Simulation summary

Formula	System	Method	Remark	Result
a free-standing (101) film of 6 cation layers cut from tetragonal (P42/nmc) Hf0.5Zr0.5O2	indexed on a 3.6 × 3.6 × 5.2 Å cell, Hf and Zr in alternate planes, bare, doped with 2 Ga for Hf and 1 O vacancy per 45 Å² cell, dopants in the second cation layer	r2SCAN+rVV10	not checked against measurements; the doped film is only metastable	mean change on doping in the bond vectors of cation layer 1 (counted from the face near the dopants) 0.59 Å; mean change on doping in the bond vectors of cation layer 2 (counted from the face near the dopants) 0.54 Å; mean change on doping in the bond vectors of cation layer 3 (counted from the face near the dopants) 0.13 Å; mean change on doping in the bond vectors of cation layer 4 (counted from the face near the dopants) 0.03 Å; mean change on doping in the bond vectors of cation layer 5 (counted from the face near the dopants) 0.01 Å; mean change on doping in the bond vectors of cation layer 6 (counted from the face near the dopants) 0.01 Å
Pca2_1 HfO2 (001) slab in vacuum (6 cation layers)	polar direction c, 1×2 lateral cell, positive face capped with 2 OH⁻ and negative face with 2 H⁺, 2 Dy atoms on the Hf sublattice and 1 vacant O site per 52 Å² cell, dopants confined to the outermost cation layer of the positive-polarity face	r2SCAN+rVV10	not checked against measurements; includes a lasting rearrangement of the host	mean change on doping in the bond vectors of cation layer 1 (counted from the polarization's positive face) 0.71 Å; mean change on doping in the bond vectors of cation layer 2 (counted from the polarization's positive face) 0.26 Å; mean change on doping in the bond vectors of cation layer 3 (counted from the polarization's positive face) 0.08 Å; mean change on doping in the bond vectors of cation layer 4 (counted from the polarization's positive face) 0.03 Å; mean change on doping in the bond vectors of cation layer 5 (counted from the polarization's positive face) 0.01 Å; mean change on doping in the bond vectors of cation layer 6 (counted from the polarization's positive face) 0.01 Å
Pca2_1 ZrO2 (100) slab in vacuum (6 cation layers)	polar axis ∥ c, uncapped, 1×2 cell, Zr-site Ga doping in the first subsurface cation plane, 2 Ga and 1 O vacancy per 51 Å²	r2SCAN+rVV10	not checked against measurements; includes the doped film's leaving its phase	mean change on doping in the bond vectors of cation layer 1 (counted from the face near the dopants) 0.59 Å; mean change on doping in the bond vectors of cation layer 2 (counted from the face near the dopants) 0.71 Å; mean change on doping in the bond vectors of cation layer 3 (counted from the face near the dopants) 0.66 Å; mean change on doping in the bond vectors of cation layer 4 (counted from the face near the dopants) 0.34 Å; mean change on doping in the bond vectors of cation layer 5 (counted from the face near the dopants) 0.56 Å; mean change on doping in the bond vectors of cation layer 6 (counted from the face near the dopants) 0.22 Å
t-ZrO2 (101) slab in vacuum (P42/nmc, 6 cation layers)	indexed on a 3.6 × 3.6 × 5.2 Å cell, bare, doped with 1 Al for Zr and 1 interstitial H per 45 Å² cell, dopants in the middle layers	r2SCAN+rVV10	not checked against measurements; the doped film is only metastable	mean change on doping in the bond vectors of cation layer 1 (counted from the surface, mean of both faces) 0.11 Å; mean change on doping in the bond vectors of cation layer 2 (counted from the surface, mean of both faces) 0.09 Å; mean change on doping in the bond vectors of cation layer 3 (counted from the surface, mean of both faces) 0.22 Å